Simulation summary

We ran LDA on Ru3 Si3 V1 Zr2 (space group Amm2, no. 38) and found that its near-Fermi-level density of states (DOS, window half-width ≈ 0.2 eV) is 0.704 states/eV per atom, its spin polarisation of the electronic states near the Fermi level is 4.36 % and its largest atomic spin magnetic moment is 0.435 μB.

We ran SCAN on WTaGe2Si2 (space group P4mm) and found that its calculated energy gap is 0.00 eV.